## amorphous multicomponent oxide with In, Ga and Zn cations in a mole ratio of 10:1:1, In atom (bonded to 6 O; 3.57 Å from the defect) at an O vacancy (charge 0; the missing O was bonded to 2 In and 1 Ga; nearest metals Ga at 1.8 Å, In at 2.1 Å, In at 2.6 Å, In at 3.1 Å and In at 3.2 Å)
HSE06 on r²SCAN geometries results
remark: such values missed their lab check, which had only other elements; a learned potential made the glass; it may ionize in a larger cell
¹¹⁵In nuclear quadrupole coupling constant (C_Q): -216 MHz